{"compound": "Zn3MgCsP3", "space_group": "Pmm2, orthorhombic", "method": "r2SCAN-L", "directionally averaged hole effective mass (harmonic mean) [m₀]": 0.476}
{"compound": "ScSb3Se4S2", "space_group": "Pm, monoclinic", "method": "GLLB-SC", "directionally averaged hole effective mass (harmonic mean) [m₀]": 0.521}
{"compound": "Na4Lu4Se5S3", "space_group": "Cm", "method": "N12", "directionally averaged hole effective mass (harmonic mean) [m₀]": 0.444}
{"compound": "Bi2Sb2STe5", "space_group": "Cm, monoclinic", "system": "2D sheet, 1 layer", "method": "r2SCAN+D3(BJ)", "directionally averaged hole effective mass (harmonic mean) [m₀]": 0.457}
{"compound": "cesium tetrafluoroarsenite (CsAsF4)", "space_group": "C2, monoclinic", "method": "WC", "remark": "doubtful", "directionally averaged hole effective mass (harmonic mean) [m₀]": 5.834}
{"compound": "LuYLi2S4", "space_group": "I-4m2, tetragonal", "method": "hybrid DFT (HSE06)", "directionally averaged hole effective mass (harmonic mean) [m₀]": 0.570, "highest Γ-point phonon frequency of the simulation cell [cm^-1]": 304.6, "enthalpy of mixing ΔH_mix from the I41/amd end members LiLuS2 and LiYS2 [meV atom⁻¹]": 1.128}
{"compound": "boron monoselenide (BSe)", "space_group": "P-3m1, trigonal", "method": "r2SCAN+D3(BJ)", "directionally averaged hole effective mass (harmonic mean) [m₀]": 0.577}
{"compound": "potassium tetrachloridoferrate(III) (KFeCl4)", "space_group": "P21/c, monoclinic", "method": "r2SCAN+rVV10", "directionally averaged hole effective mass (harmonic mean) [m₀]": 2.328, "maximum spin magnetic moment on a single atom [Bohr magnetons]": 3.899}
{"compound": "GaIn3Se4Te4", "space_group": "P1, triclinic", "method": "DFT-PBEsol", "directionally averaged hole effective mass (harmonic mean) [m₀]": 0.258}
{"compound": "Zr4S7Se", "space_group": "Cm", "system": "sheet, 3 layers", "method": "DFT (LDA)", "directionally averaged hole effective mass (harmonic mean) [m₀]": 0.233}
{"compound": "KGaSe2", "space_group": "C2/c", "method": "DFT (LDA)", "directionally averaged hole effective mass (harmonic mean) [m₀]": 0.983}
{"compound": "TiCa2SiSe2O12", "space_group": "C2, monoclinic", "method": "DFT (r2SCAN)", "remark": "doubtful", "directionally averaged hole effective mass (harmonic mean) [m₀]": 3.355}
{"compound": "SnHfS4", "space_group": "C2/c, monoclinic", "system": "2D sheet, 1 layer", "method": "r2SCAN+rVV10", "directionally averaged hole effective mass (harmonic mean) [m₀]": 0.464}
{"compound": "Li4Si2Se5S", "space_group": "Cm, monoclinic", "method": "DFT (LDA)", "directionally averaged hole effective mass (harmonic mean) [m₀]": 0.976, "enthalpy of mixing ΔH_mix from the Cmc21 end members Li2SiS3 and Li2SiSe3 [meV atom⁻¹]": 3.440}
{"compound": "CaCs2I4", "space_group": "I4/mmm, tetragonal", "method": "rev-vdW-DF2", "directionally averaged hole effective mass (harmonic mean) [m₀]": 1.744}
{"compound": "Bi4SrBaO8", "space_group": "Cm, monoclinic", "method": "rev-vdW-DF2", "remark": "doubtful", "directionally averaged hole effective mass (harmonic mean) [m₀]": 2.386}
{"compound": "Sc5RbTe7Se", "space_group": "Cm, monoclinic", "method": "DFT (r2SCAN)", "directionally averaged hole effective mass (harmonic mean) [m₀]": 0.269, "enthalpy of mixing ΔH_mix from the C2/m end members RbSc5Te8 and RbSc5Se8 [meV atom⁻¹]": -4.119}
{"compound": "zinc orthosilicate (Zn2SiO4)", "space_group": "I-42m, tetragonal", "method": "DFT (r2SCAN)", "directionally averaged hole effective mass (harmonic mean) [m₀]": 1.768}
{"compound": "Rb4I7Cl", "space_group": "Amm2", "method": "r2SCAN-L", "remark": "doubtful", "directionally averaged hole effective mass (harmonic mean) [m₀]": 1.242}
{"compound": "SnZrSSe3", "space_group": "Pm, monoclinic", "method": "rev-vdW-DF2", "directionally averaged hole effective mass (harmonic mean) [m₀]": 0.418}
{"compound": "strontium orthogermanate (Sr2GeO4)", "space_group": "I4/mmm, tetragonal", "method": "AM05", "remark": "doubtful", "directionally averaged hole effective mass (harmonic mean) [m₀]": 1.331}
{"compound": "CdZn2SeTe2", "space_group": "I-4m2", "method": "DFT (r2SCAN)", "directionally averaged hole effective mass (harmonic mean) [m₀]": 0.231}
{"compound": "HgBe3S4", "space_group": "P-43m, cubic", "method": "hybrid DFT (HSE06)", "directionally averaged hole effective mass (harmonic mean) [m₀]": 0.515, "G_VRH [GPa]": 43.04, "modulus of elasticity (Hill average) [GPa]": 110.8, "C11 [GPa]": 130.9, "C12 [GPa]": 64.66, "C44 [GPa]": 51.29}
{"compound": "Pb3S2Se", "space_group": "C2/c", "method": "DFT (r2SCAN)", "remark": "doubtful", "directionally averaged hole effective mass (harmonic mean) [m₀]": 0.146}